Relaxed structures from a DFT study of interstitial H in amorphous Sn-Zn oxide (Sn:Zn = 1:2)

They can include metastable forms and reference structures, such as a clean host or a free molecule. Learned potentials proposed many of the starting structures, and made any amorphous part.

A periodic cell (HO88Sn22Zn44, charge +1), relaxed in r2SCAN:
155
Lattice="12.4159 0 0 0 12.4159 0 0 0 12.4159" pbc="T T T"
Zn 4.769 5.771 0.031
O 1.976 6.148 0.101
Sn 2.363 4.157 0.25
Zn 8.907 8.564 0.197
Sn 4.933 8.857 0.178
O 2.912 8.99 0.245
O 0.78 10.685 0.479
Sn 5.142 12.031 0.641
O 2.827 2.235 0.713
O 9.123 4.014 0.659
O 10.464 11.612 0.84
O 3.093 11.813 0.788
O 0.22 7.946 1.05
O 8.8 1.369 1.323
Zn 11.537 10.021 1.314
Zn 8.551 11.861 1.286
Sn 11.243 4.002 1.371
Zn 11.188 0.866 1.544
Zn 7.454 4.869 1.469
O 4.438 7.292 1.527
Sn 2.224 7.554 1.55
O 3.972 4.492 1.576
O 0.824 3.846 1.663
O 5.397 10.259 1.688
Zn 4.844 2.78 1.76
O 9.956 8.794 1.803
Zn 11.228 7.258 2.15
Sn 1.865 10.903 2.131
O 5.12 0.952 2.185
Zn 1.629 2.08 2.261
O 10.452 5.54 2.329
O 0.476 0.578 2.463
O 6.799 3.368 2.624
O 10.788 2.553 2.772
O 2.539 9.127 2.802
Zn 8.684 2.472 2.926
O 0.049 10.483 3.149
O 8.343 11.204 3.079
O 7.043 6.089 3.181
O 2.011 6.304 3.175
Zn 5.134 6.72 3.212
Zn 2.99 4.63 3.288
Zn 6.446 10.518 3.33
Zn 9.289 9.479 3.509
Zn 3.973 0.614 3.703
O 2.805 2.745 3.767
O 2.442 11.811 3.808
O 11.628 7.242 4.057
O 4.754 4.968 4.221
Zn 10.216 5.543 4.291
O 7.473 9.108 4.301
Sn 6.745 4.406 4.38
Zn 12.241 9.073 4.436
Sn 0.49 12.196 4.399
Zn 11.659 2.783 4.477
O 8.813 4.041 4.52
Zn 3.135 8.736 4.537
O 5.527 11.849 4.492
Zn 7.67 7.269 4.566
Zn 9.203 12.03 4.557
O 8.48 1.364 4.667
O 11.942 4.657 4.911
Sn 0.794 6.28 4.904
Zn 6.588 0.967 5.02
O 11.001 12.284 5.037
O 4.608 7.517 5.087
O 0.685 1.662 5.2
O 10.401 9.45 5.248
O 1.395 8.188 5.278
O 9.178 6.652 5.607
O 3.651 0.965 5.661
O 6.702 2.87 5.723
O 2.276 5.097 5.669
Sn 2.508 2.637 5.796
O 0.592 10.904 6.014
Sn 4.282 5.565 6.13
O 6.498 5.577 6.099
O 3.595 9.851 6.123
Sn 8.789 2.755 6.161
Zn 7.834 9.72 6.162
O 10.797 2.756 6.383
Sn 4.583 11.71 6.384
Zn 10.575 7.882 6.639
O 8.875 11.286 6.631
O 4.055 3.629 6.731
Sn 10.991 10.93 6.661
O 12.075 6.46 6.794
Zn 1.67 9.483 6.792
O 6.085 10.401 6.849
Sn 5.131 8.575 6.934
O 6.059 0.664 6.977
Zn 11.338 4.566 6.965
O 7.099 8.057 6.953
Zn 12.259 1.61 7.229
Zn 5.485 2.494 7.341
Sn 8.04 6.317 7.343
O 8.806 4.39 7.523
O 1.657 2.199 7.578
O 4.373 6.785 7.715
O 11.441 9.355 7.826
Zn 7.458 12.024 7.811
O 11.348 0.025 7.912
O 8.534 1.796 8.039
O 1.784 8.037 8.046
O 9.552 7.254 8.236
O 3.753 11.825 8.2
Zn 2.825 0.99 8.602
Sn 0.516 6.554 8.611
O 12.035 4.738 8.83
O 4.665 9.076 8.826
O 6.082 3.491 8.877
Zn 10.063 0.96 9.01
H 6.313 5.454 9.101
Sn 8.018 3.465 9.196
O 7.191 5.853 9.266
O 11.787 1.915 9.485
O 2.241 5.963 9.504
Sn 3.317 7.753 9.5
Zn 0.151 9.468 9.462
Zn 4.907 10.907 9.456
O 6.822 11.516 9.57
O 3.591 2.359 9.662
Zn 2.793 4.106 9.684
Zn 0.24 0.27 9.926
Zn 9.94 8.104 9.889
O 11.999 7.561 10.11
O 2.041 9.319 10.146
O 9.664 3.724 10.38
O 12.025 11.009 10.425
O 2.088 0.015 10.5
Sn 11.846 3.6 10.522
Zn 5.243 2.968 10.645
Zn 6.919 0.585 10.828
O 9.334 0.591 10.777
O 7.385 2.51 10.952
O 1.344 3.56 11.005
O 9.339 9.701 10.978
Zn 7.482 10.313 10.97
Zn 7.007 6.918 11.05
O 4.636 7.39 11.069
O 3.997 4.351 11.336
O 9.026 7.079 11.34
Zn 10.381 11.336 11.302
Zn 3.088 1.418 11.413
O 4.557 10.617 11.405
O 5.098 1.082 11.638
Sn 2.32 10.674 11.558
Zn 9.498 5.35 11.692
Zn 0.204 6.813 11.834
O 11.507 5.116 11.949
Sn 9.151 2.243 11.995
O 6.891 8.708 12.016
O 6.668 5.54 12.34
O 11.211 2.42 12.353
O 7.108 11.744 12.41

A periodic cell (HO88Sn22Zn44, charge +1), relaxed in HSE06:
155
Lattice="12.4159 0 0 0 12.4159 0 0 0 12.4159" pbc="T T T"
Zn 4.742 5.779 0.023
O 7.102 11.745 0.008
O 1.997 6.133 0.106
Zn 8.905 8.559 0.196
Sn 4.921 8.854 0.181
Sn 2.356 4.146 0.267
O 2.91 9.009 0.284
O 0.794 10.686 0.482
O 9.12 4.026 0.646
Sn 5.141 12.022 0.634
O 2.813 2.229 0.718
O 10.452 11.63 0.825
O 3.102 11.79 0.8
O 0.249 7.92 1.051
O 8.818 1.393 1.311
Zn 11.528 10.067 1.322
Zn 8.549 11.888 1.301
Sn 11.237 4.016 1.361
Zn 11.16 0.895 1.533
Zn 7.448 4.872 1.47
O 4.43 7.292 1.522
O 0.808 3.846 1.648
O 3.948 4.479 1.59
Sn 2.229 7.533 1.55
O 5.399 10.257 1.676
Zn 4.824 2.767 1.768
O 9.97 8.804 1.794
Sn 1.891 10.834 2.12
O 5.119 0.935 2.173
Zn 11.244 7.277 2.16
Zn 1.61 2.077 2.263
O 10.472 5.551 2.321
O 0.418 0.612 2.479
O 6.804 3.374 2.64
O 10.775 2.599 2.771
O 2.554 9.091 2.813
Zn 8.688 2.486 2.931
O 0.07 10.47 3.13
O 8.354 11.209 3.088
O 7.045 6.088 3.201
O 1.997 6.303 3.172
Zn 5.143 6.702 3.196
Zn 2.984 4.633 3.313
Zn 6.46 10.512 3.319
Zn 9.287 9.471 3.502
Zn 3.992 0.536 3.687
O 2.775 2.752 3.781
O 2.414 11.81 3.759
O 11.64 7.249 4.069
O 4.763 4.964 4.225
Zn 10.22 5.557 4.289
O 7.481 9.099 4.287
Sn 6.751 4.41 4.386
Sn 0.472 12.187 4.359
Zn 11.673 2.801 4.47
O 8.809 4.054 4.535
Zn 12.247 9.086 4.456
O 5.55 11.835 4.505
Zn 7.606 7.262 4.637
Zn 3.145 8.706 4.551
Zn 9.186 12.036 4.588
O 8.488 1.381 4.682
O 11.956 4.674 4.924
Sn 0.801 6.293 4.906
Zn 6.597 0.974 5.04
O 11.001 12.258 5.023
O 4.632 7.516 5.082
O 0.681 1.639 5.186
O 10.401 9.453 5.249
O 1.402 8.188 5.286
O 3.662 0.924 5.634
O 9.17 6.649 5.622
O 6.718 2.881 5.726
O 2.29 5.148 5.664
Sn 2.526 2.576 5.782
O 0.584 10.897 5.976
Sn 4.276 5.564 6.116
O 6.498 5.575 6.098
Zn 7.831 9.712 6.145
O 3.616 9.849 6.123
Sn 8.799 2.776 6.161
O 10.799 2.77 6.381
Sn 4.603 11.7 6.389
Zn 10.573 7.881 6.647
Sn 10.994 10.928 6.649
O 8.874 11.273 6.629
O 4.046 3.617 6.689
O 12.094 6.469 6.809
Zn 1.681 9.493 6.781
O 7.083 8.036 6.912
Sn 5.127 8.563 6.931
O 6.087 10.388 6.864
O 6.059 0.665 6.978
Zn 11.391 4.561 6.964
Zn 12.266 1.572 7.175
Zn 5.5 2.52 7.33
Sn 8.039 6.313 7.351
O 1.669 2.154 7.544
O 8.78 4.392 7.534
O 4.353 6.789 7.685
O 11.448 9.37 7.815
Zn 7.438 11.986 7.809
O 11.34 0.025 7.888
O 8.55 1.812 8.026
O 1.766 8.072 8.078
O 9.524 7.28 8.234
O 3.768 11.824 8.191
Zn 2.842 0.987 8.611
Sn 0.523 6.568 8.615
O 12.059 4.746 8.841
O 4.659 9.061 8.814
O 6.098 3.497 8.881
Zn 10.083 0.978 9.002
H 6.318 5.448 9.085
Sn 8.026 3.44 9.188
O 7.174 5.882 9.25
O 11.801 1.916 9.503
O 2.246 5.989 9.495
Sn 3.303 7.773 9.503
Zn 0.151 9.475 9.47
Zn 4.908 10.893 9.454
O 6.818 11.511 9.58
O 3.584 2.367 9.667
Zn 2.786 4.123 9.719
Zn 9.93 8.1 9.897
Zn 0.249 0.276 9.967
O 12.003 7.559 10.107
O 2.05 9.325 10.176
O 9.664 3.722 10.365
O 12.003 11.019 10.415
O 2.099 0.003 10.517
Sn 11.851 3.602 10.52
Zn 5.242 2.969 10.638
Zn 6.931 0.581 10.843
O 9.333 0.618 10.77
O 7.396 2.513 10.946
O 1.336 3.576 11.021
O 9.321 9.699 10.984
Zn 7.465 10.307 10.988
Zn 7.008 6.907 11.058
O 4.59 7.412 11.075
O 9.019 7.073 11.344
Zn 10.356 11.341 11.29
Zn 3.099 1.419 11.417
O 3.987 4.333 11.358
O 4.552 10.609 11.409
O 5.102 1.073 11.643
Sn 2.333 10.677 11.571
Zn 9.515 5.347 11.669
Zn 0.222 6.804 11.834
O 11.51 5.112 11.936
Sn 9.155 2.261 11.986
O 6.866 8.699 12.021
O 11.199 2.443 12.346
O 6.64 5.549 12.354

A periodic cell (HO88Sn22Zn44, charge +1), relaxed in r2SCAN:
155
Lattice="12.4159 0 0 0 12.4159 0 0 0 12.4159" pbc="T T T"
O 6.673 5.686 0.021
Zn 4.773 5.8 0.02
O 2.017 6.17 0.11
Sn 2.38 4.179 0.25
Zn 8.887 8.654 0.247
Sn 4.955 8.857 0.184
O 2.929 9.088 0.365
O 0.813 10.741 0.464
O 9.138 4.086 0.637
Sn 5.181 12.048 0.627
O 2.87 2.256 0.719
O 10.468 11.704 0.819
O 3.134 11.85 0.779
O 0.269 7.955 1.078
O 8.739 1.45 1.285
Zn 11.551 10.132 1.297
Zn 8.559 11.937 1.271
Sn 11.254 4.052 1.386
Zn 7.462 4.843 1.45
Zn 11.189 0.953 1.508
O 3.985 4.513 1.587
O 4.443 7.314 1.579
Sn 2.257 7.541 1.591
Zn 4.79 2.754 1.694
O 0.841 3.87 1.661
O 5.436 10.271 1.677
O 9.999 8.883 1.811
Zn 11.225 7.313 2.14
Sn 1.959 10.817 2.094
O 5.175 0.962 2.187
Zn 1.655 2.104 2.263
O 10.448 5.593 2.333
O 0.427 0.686 2.461
O 6.808 3.422 2.624
O 10.745 2.622 2.778
Zn 8.677 2.5 2.926
O 2.55 9.083 2.89
O 0.098 10.514 3.099
O 8.358 11.271 3.058
O 2.006 6.289 3.22
Zn 3.007 4.63 3.292
Zn 5.126 6.763 3.278
Zn 6.48 10.543 3.315
O 7.012 6.157 3.404
Zn 9.325 9.553 3.509
Zn 4.015 0.604 3.692
O 2.457 11.858 3.715
O 2.837 2.751 3.775
O 11.595 7.288 4.061
O 4.741 4.987 4.316
Zn 10.168 5.577 4.297
O 7.536 9.188 4.311
Sn 0.506 12.242 4.32
Sn 6.71 4.396 4.396
Zn 12.268 9.11 4.38
Zn 11.642 2.81 4.48
O 5.538 11.826 4.5
Zn 9.212 12.078 4.547
O 8.77 4.088 4.559
Zn 3.092 8.74 4.643
O 8.473 1.404 4.667
Zn 7.716 7.369 4.707
O 11.877 4.691 4.912
Sn 0.733 6.288 4.914
Zn 6.595 0.958 5.015
O 11.014 12.336 4.99
O 0.69 1.7 5.177
O 4.565 7.484 5.156
O 10.453 9.515 5.238
O 1.339 8.191 5.319
O 3.672 0.936 5.66
O 6.672 2.871 5.728
O 2.175 5.102 5.736
O 9.215 6.672 5.706
Sn 2.501 2.581 5.797
O 0.643 11.018 5.951
Sn 8.786 2.782 6.183
Sn 4.113 5.57 6.184
O 3.561 9.842 6.192
Zn 7.819 9.771 6.197
O 10.799 2.749 6.374
Sn 4.592 11.672 6.394
O 6.422 5.381 6.464
Zn 10.662 7.972 6.598
Sn 11.047 11.004 6.62
O 8.902 11.316 6.64
O 4.012 3.606 6.736
O 12.036 6.471 6.825
O 7.064 7.952 6.781
Zn 1.487 9.484 6.851
O 6.075 10.345 6.876
O 6.083 0.627 6.956
Zn 11.223 4.597 7.003
Sn 5.1 8.55 6.967
H 6.328 4.653 7.121
Zn 12.258 1.621 7.211
Zn 5.416 2.395 7.358
O 8.959 4.473 7.49
Sn 8.184 6.433 7.528
O 1.662 2.134 7.585
O 11.758 9.431 7.693
O 4.313 6.782 7.753
Zn 7.554 12.15 7.843
O 11.32 0.066 7.917
O 8.512 1.895 8.056
O 1.811 8.017 8.072
O 9.57 7.667 8.226
O 3.808 11.831 8.225
Zn 2.827 0.963 8.629
Sn 0.525 6.552 8.622
O 6.109 3.544 8.716
O 12.018 4.757 8.854
O 4.722 9.038 8.88
Zn 10.051 1.077 8.996
Sn 8.008 3.714 9.215
O 7.611 5.787 9.385
Zn 4.972 10.894 9.447
O 11.8 1.931 9.504
O 2.231 5.947 9.541
Sn 3.317 7.744 9.525
Zn 0.182 9.495 9.497
O 3.654 2.373 9.621
O 6.86 11.571 9.558
Zn 2.824 4.108 9.684
Zn 0.242 0.283 9.925
Zn 9.997 8.186 9.997
O 12.025 7.593 10.121
O 2.061 9.325 10.186
O 9.714 3.744 10.393
O 11.994 11.035 10.413
O 2.103 0.054 10.495
Zn 5.3 3.047 10.547
Sn 11.879 3.609 10.542
Zn 6.954 0.656 10.818
O 9.292 0.67 10.759
O 7.357 2.642 10.913
O 1.384 3.532 11.01
Zn 7.166 6.864 11.02
O 9.339 9.78 11.026
Zn 7.476 10.342 10.959
O 4.545 7.407 11.138
O 4.028 4.35 11.342
Zn 10.357 11.427 11.285
Zn 3.15 1.456 11.397
O 4.584 10.621 11.397
O 9.158 7.155 11.45
O 5.134 1.115 11.644
Sn 2.37 10.716 11.552
Zn 9.589 5.397 11.662
Zn 0.242 6.856 11.85
Sn 9.136 2.326 11.968
O 11.576 5.14 11.962
O 6.901 8.698 11.964
O 11.207 2.46 12.372
O 7.13 11.77 12.389

A periodic cell (HO88Sn22Zn44, charge +1), relaxed in HSE06:
155
Lattice="12.4159 0 0 0 12.4159 0 0 0 12.4159" pbc="T T T"
O 6.639 5.669 0.013
Zn 4.741 5.803 0.013
O 2.036 6.158 0.121
Zn 8.892 8.643 0.245
Sn 4.942 8.85 0.193
Sn 2.362 4.17 0.262
O 2.927 9.095 0.397
O 0.828 10.736 0.464
O 9.137 4.096 0.62
Sn 5.181 12.033 0.62
O 2.837 2.246 0.717
O 10.457 11.713 0.802
O 3.144 11.824 0.788
O 0.297 7.931 1.082
O 8.787 1.469 1.273
Zn 11.546 10.173 1.301
Zn 8.559 11.961 1.287
Sn 11.243 4.066 1.374
Zn 7.443 4.818 1.427
Zn 11.147 0.981 1.497
O 0.821 3.873 1.646
O 3.955 4.487 1.595
O 4.436 7.309 1.578
Sn 2.262 7.522 1.599
Zn 4.712 2.708 1.663
O 5.439 10.265 1.669
O 10.012 8.888 1.804
Sn 1.977 10.763 2.082
O 5.167 0.941 2.174
Zn 11.243 7.328 2.152
Zn 1.622 2.107 2.271
O 10.466 5.603 2.326
O 0.364 0.717 2.474
O 6.844 3.422 2.645
O 10.738 2.672 2.783
Zn 8.687 2.514 2.932
O 2.561 9.058 2.899
O 0.115 10.504 3.082
O 8.371 11.28 3.072
O 1.999 6.289 3.222
Zn 3.007 4.631 3.315
Zn 5.13 6.755 3.277
Zn 6.498 10.54 3.306
O 7.006 6.15 3.412
Zn 9.336 9.561 3.502
Zn 4.032 0.526 3.677
O 2.427 11.862 3.664
O 2.802 2.757 3.787
O 11.615 7.293 4.071
O 4.753 4.982 4.322
Zn 10.186 5.585 4.297
O 7.549 9.171 4.292
Sn 0.488 12.234 4.287
Sn 6.719 4.397 4.398
Zn 12.277 9.122 4.393
Zn 11.658 2.831 4.481
O 5.566 11.816 4.514
O 8.769 4.115 4.59
Zn 9.19 12.089 4.59
O 8.484 1.429 4.688
Zn 7.709 7.354 4.71
Zn 3.102 8.72 4.658
O 11.894 4.712 4.932
Sn 0.745 6.302 4.923
Zn 6.607 0.971 5.037
O 11.012 12.309 4.976
O 0.689 1.677 5.165
O 4.584 7.482 5.157
O 10.461 9.519 5.241
O 1.347 8.197 5.328
O 3.685 0.896 5.632
O 6.687 2.887 5.732
O 2.192 5.156 5.74
O 9.217 6.69 5.711
Sn 2.516 2.521 5.784
O 0.638 11.016 5.917
Sn 8.798 2.813 6.189
Sn 4.12 5.563 6.178
Zn 7.833 9.731 6.171
O 3.603 9.842 6.186
O 10.805 2.765 6.37
Sn 4.613 11.664 6.396
O 6.419 5.383 6.463
Zn 10.671 7.979 6.609
Sn 11.054 11.007 6.608
O 8.899 11.289 6.631
O 4 3.59 6.7
O 12.052 6.485 6.844
O 7.053 7.941 6.783
Zn 1.472 9.486 6.849
O 6.099 10.344 6.895
O 6.086 0.625 6.96
Zn 11.24 4.606 7.012
Sn 5.103 8.542 6.965
H 6.334 4.665 7.124
Zn 12.26 1.595 7.172
Zn 5.439 2.417 7.348
O 8.969 4.507 7.488
Sn 8.193 6.441 7.526
O 1.673 2.085 7.554
O 4.296 6.789 7.73
O 11.773 9.456 7.687
Zn 7.476 11.995 7.822
O 11.293 0.074 7.891
O 8.531 1.972 8.057
O 1.799 8.042 8.103
O 9.547 7.699 8.22
O 3.822 11.829 8.213
Zn 2.841 0.957 8.638
Sn 0.532 6.563 8.631
O 6.117 3.559 8.716
O 12.037 4.768 8.866
O 4.717 9.025 8.867
Zn 10.047 1.104 8.979
Sn 8.015 3.725 9.2
O 7.619 5.79 9.371
O 11.804 1.932 9.52
O 2.237 5.969 9.534
Sn 3.31 7.758 9.523
Zn 0.19 9.503 9.511
Zn 4.954 10.878 9.454
O 3.648 2.377 9.628
O 6.842 11.551 9.583
Zn 2.814 4.117 9.714
Zn 0.246 0.294 9.97
Zn 9.983 8.187 9.997
O 12.029 7.596 10.119
O 2.076 9.333 10.208
O 9.717 3.752 10.38
O 11.97 11.046 10.401
O 2.113 0.039 10.508
Zn 5.303 3.061 10.532
Sn 11.876 3.613 10.538
Zn 6.969 0.656 10.826
O 9.283 0.692 10.751
O 7.368 2.653 10.901
O 1.369 3.55 11.021
Zn 7.161 6.85 11.031
O 9.32 9.776 11.033
Zn 7.455 10.331 10.991
O 4.51 7.426 11.141
Zn 10.329 11.431 11.27
Zn 3.162 1.455 11.394
O 4.011 4.33 11.362
O 9.144 7.149 11.444
O 4.58 10.607 11.408
Zn 9.605 5.398 11.643
Sn 2.382 10.715 11.566
O 5.138 1.106 11.657
Zn 0.26 6.849 11.851
Sn 9.138 2.345 11.95
O 11.579 5.14 11.953
O 6.877 8.685 11.983
O 11.196 2.485 12.361
O 7.126 11.774 12.406

A periodic cell (HO88Sn22Zn44, charge -1), relaxed in r2SCAN:
155
Lattice="12.4159 0 0 0 12.4159 0 0 0 12.4159" pbc="T T T"
O 7.135 11.741 0.013
Zn 4.741 5.743 0.14
O 2.882 8.908 0.149
Sn 4.936 8.812 0.235
Sn 2.375 4.084 0.325
O 2.074 6.055 0.33
Zn 8.837 8.597 0.293
O 0.763 10.699 0.397
O 2.783 2.157 0.719
O 9.123 4.098 0.68
Sn 5.197 12 0.675
O 3.14 11.759 0.792
O 10.418 11.703 0.878
O 0.288 7.914 1.022
O 8.689 1.452 1.308
Zn 11.492 10.093 1.261
Sn 11.231 4.041 1.381
Zn 8.504 11.937 1.395
Zn 11.181 0.952 1.515
Zn 7.49 4.989 1.52
O 4.006 4.405 1.602
O 4.439 7.313 1.608
Sn 2.247 7.53 1.649
O 0.789 3.794 1.687
O 5.428 10.217 1.718
Zn 4.953 2.762 1.832
O 9.998 8.843 1.82
Zn 11.288 7.297 2.134
Sn 1.791 10.945 2.079
O 5.166 0.912 2.212
Zn 1.659 2.087 2.33
O 10.473 5.597 2.34
O 0.48 0.573 2.389
O 6.781 3.395 2.62
O 10.753 2.577 2.767
O 2.467 9.178 2.783
Zn 8.652 2.518 2.952
O 0 10.51 3.093
O 8.3 11.193 3.136
O 7.16 6.132 3.166
O 2.051 6.255 3.282
Zn 3.215 4.67 3.425
Zn 5.21 6.927 3.378
Zn 6.377 10.275 3.511
Zn 9.386 9.53 3.55
Zn 4.012 0.519 3.701
O 2.915 2.72 3.733
O 2.415 11.817 3.739
O 11.707 7.305 4.042
O 4.831 5.229 4.269
Zn 10.157 5.59 4.283
Sn 0.458 12.24 4.337
Sn 6.65 4.456 4.365
O 7.697 9.081 4.428
Zn 12.389 9.105 4.407
Zn 11.595 2.859 4.491
O 8.775 4.072 4.5
Zn 3.17 8.944 4.538
O 5.534 11.773 4.533
Zn 7.759 7.22 4.639
Zn 9.143 12.027 4.627
O 8.466 1.389 4.692
O 5.037 8.386 4.686
O 11.823 4.729 4.939
Sn 0.796 6.255 4.938
Zn 6.591 0.943 5.014
O 10.975 12.33 5.001
O 0.666 1.723 5.058
O 1.488 8.167 5.302
O 10.555 9.505 5.27
O 3.587 0.827 5.633
Sn 2.473 2.514 5.721
O 6.692 2.925 5.72
O 9.325 6.731 5.696
O 2.029 4.837 5.794
O 0.649 10.988 5.919
O 6.847 5.738 6.027
Sn 8.766 2.831 6.173
H 5.896 5.993 6.332
Zn 7.853 9.658 6.307
O 3.473 9.875 6.281
O 10.794 2.759 6.38
Sn 4.562 11.666 6.428
O 4.049 3.418 6.591
Zn 10.712 7.955 6.556
Sn 11.091 10.986 6.627
O 8.907 11.249 6.667
O 12.106 6.511 6.84
Sn 5.095 8.515 6.823
O 6.087 0.632 6.938
O 4.636 6.561 6.926
Zn 1.548 9.38 6.907
O 6.053 10.366 6.938
Zn 11.221 4.642 7.007
O 7.101 8.078 7.168
Zn 12.207 1.655 7.27
Zn 5.522 2.448 7.33
Sn 3.329 5.141 7.383
O 1.641 2.03 7.521
O 9.003 4.499 7.493
Sn 8.232 6.45 7.506
O 11.936 9.426 7.699
Zn 7.436 11.964 7.812
O 11.265 0.069 7.908
O 2.026 7.738 8.023
O 8.492 1.97 8.065
O 9.7 7.595 8.234
O 3.855 11.843 8.291
Zn 2.85 0.977 8.635
Sn 0.411 6.689 8.719
O 6.034 3.521 8.803
O 4.608 8.853 8.787
O 11.994 4.833 8.879
Zn 9.987 1.066 8.99
Sn 7.954 3.737 9.204
O 7.589 5.79 9.348
Zn 4.974 10.723 9.396
O 11.755 1.973 9.48
Zn 12.397 9.631 9.598
O 6.832 11.498 9.589
O 3.57 2.36 9.713
Zn 2.757 4.197 9.762
Sn 3.159 7.881 9.797
Zn 0.238 0.376 10.015
Zn 9.896 8.172 10.03
O 1.96 9.514 10.03
O 1.805 6.366 10.191
O 11.887 7.756 10.167
O 9.664 3.767 10.413
O 11.817 11.19 10.421
O 2.065 0.036 10.537
Sn 11.827 3.648 10.542
Zn 5.242 3.053 10.579
Zn 6.927 0.629 10.817
O 9.217 0.696 10.762
O 7.316 2.634 10.929
O 1.333 3.597 11.021
Zn 7.033 6.814 11
Zn 7.425 10.301 11.022
O 4.623 7.365 11.134
O 9.294 9.762 11.085
Zn 3.159 1.417 11.419
O 3.96 4.368 11.355
O 4.573 10.543 11.378
Zn 10.206 11.47 11.35
O 9.034 7.13 11.453
Sn 2.387 10.704 11.562
O 5.129 1.038 11.673
Zn 9.553 5.403 11.678
Zn 0.423 6.778 11.783
Sn 9.066 2.348 11.992
O 11.549 5.163 11.968
O 6.876 8.665 12.03
O 11.156 2.45 12.357
O 6.631 5.549 12.375

A periodic cell (HO88Sn22Zn44, charge -1), relaxed in HSE06:
155
Lattice="12.4159 0 0 0 12.4159 0 0 0 12.4159" pbc="T T T"
O 7.122 11.748 0.02
Zn 4.683 5.76 0.113
Sn 2.375 4.06 0.318
O 2.177 6.041 0.315
Zn 8.868 8.629 0.277
Sn 4.918 8.835 0.268
O 2.88 9.065 0.389
O 0.792 10.734 0.421
O 2.734 2.14 0.692
O 9.115 4.143 0.651
Sn 5.193 12.019 0.667
O 3.158 11.774 0.802
O 10.384 11.752 0.829
O 0.371 7.838 1.038
O 8.73 1.493 1.286
Zn 11.49 10.235 1.288
Sn 11.228 4.09 1.37
Zn 8.495 11.981 1.383
Zn 11.083 1.029 1.501
Zn 7.479 5.014 1.51
O 3.994 4.363 1.603
O 4.444 7.316 1.629
O 0.778 3.824 1.655
Sn 2.278 7.447 1.697
O 5.43 10.248 1.719
Zn 5.006 2.77 1.838
O 10.036 8.892 1.803
Sn 1.93 10.706 2.045
Zn 11.317 7.353 2.145
O 5.183 0.915 2.205
Zn 1.619 2.065 2.292
O 10.481 5.649 2.314
O 0.303 0.708 2.444
O 6.803 3.413 2.629
O 10.706 2.692 2.772
O 2.465 9.029 2.927
Zn 8.656 2.553 2.953
O 0.075 10.472 3.042
O 8.333 11.227 3.129
O 7.153 6.13 3.186
O 2.052 6.19 3.308
Zn 3.213 4.6 3.442
Zn 5.209 6.876 3.382
Zn 9.403 9.544 3.543
Zn 6.451 10.368 3.461
O 2.378 11.845 3.586
Zn 3.998 0.487 3.671
O 2.859 2.671 3.748
O 11.739 7.314 4.053
Sn 0.444 12.215 4.235
O 4.837 5.171 4.268
Zn 10.159 5.601 4.264
Sn 6.668 4.461 4.378
Zn 0.022 9.113 4.431
O 7.694 9.102 4.388
Zn 11.617 2.854 4.476
O 8.761 4.1 4.525
O 5.546 11.783 4.535
Zn 3.203 8.778 4.648
O 8.463 1.417 4.701
Zn 7.706 7.246 4.664
Zn 9.125 12.052 4.666
O 5.058 8.26 4.778
O 11.815 4.732 4.939
Zn 6.586 0.965 5.038
Sn 0.789 6.23 4.951
O 10.979 12.279 4.958
O 0.638 1.664 5.103
O 10.561 9.496 5.264
O 1.491 8.102 5.363
O 3.549 0.748 5.607
Sn 2.463 2.438 5.723
O 6.699 2.937 5.728
O 9.3 6.745 5.678
O 2.013 4.825 5.809
O 0.644 10.943 5.812
O 6.835 5.734 6.048
Sn 8.771 2.854 6.172
Zn 7.846 9.649 6.271
O 3.496 9.844 6.304
O 10.785 2.763 6.368
H 5.898 5.969 6.369
Sn 4.567 11.637 6.418
Zn 10.712 7.943 6.534
O 4.02 3.368 6.582
Sn 11.108 10.983 6.588
O 8.9 11.239 6.65
O 6.069 0.621 6.941
O 12.096 6.501 6.859
Sn 5.11 8.476 6.865
Zn 1.544 9.387 6.906
O 6.052 10.346 6.939
Zn 11.226 4.629 7.015
O 4.625 6.529 7.012
Zn 12.217 1.595 7.171
O 7.109 8.069 7.161
Zn 5.532 2.456 7.335
Sn 3.314 5.092 7.37
O 1.642 1.991 7.52
O 9.01 4.521 7.487
Sn 8.245 6.454 7.498
O 11.962 9.471 7.689
Zn 7.395 11.899 7.798
O 11.251 0.065 7.864
O 8.503 2.019 8.055
O 1.994 7.763 8.055
O 9.689 7.62 8.213
O 3.852 11.814 8.269
Zn 2.86 0.954 8.633
Sn 0.397 6.688 8.726
O 6.055 3.539 8.792
O 4.611 8.828 8.806
O 12.002 4.832 8.889
Zn 10.002 1.103 8.964
Sn 7.966 3.755 9.19
O 7.614 5.8 9.344
Zn 4.959 10.717 9.401
O 11.751 1.97 9.501
Zn 12.41 9.643 9.599
O 6.817 11.491 9.595
O 3.599 2.336 9.697
Zn 2.753 4.154 9.751
Sn 3.133 7.881 9.778
Zn 0.237 0.389 10.045
Zn 9.893 8.188 10.012
O 11.878 7.77 10.142
O 1.962 9.488 10.123
O 1.784 6.382 10.191
O 9.67 3.788 10.392
O 11.813 11.2 10.419
O 2.075 0.036 10.528
Sn 11.834 3.648 10.538
Zn 5.256 3.07 10.557
O 9.202 0.738 10.744
Zn 6.951 0.634 10.817
O 7.327 2.664 10.916
O 1.33 3.598 11.016
Zn 7.085 6.807 11.033
Zn 7.392 10.296 11.036
O 9.266 9.778 11.062
O 4.484 7.436 11.203
O 3.953 4.343 11.348
Zn 10.179 11.491 11.305
Zn 3.182 1.422 11.406
O 4.554 10.537 11.382
O 9.049 7.15 11.455
Zn 9.6 5.426 11.65
Sn 2.397 10.745 11.576
O 5.146 1.042 11.673
Zn 0.474 6.768 11.782
O 11.572 5.174 11.947
Sn 9.068 2.396 11.968
O 6.844 8.661 12.04
O 11.136 2.506 12.347
O 6.579 5.58 12.389
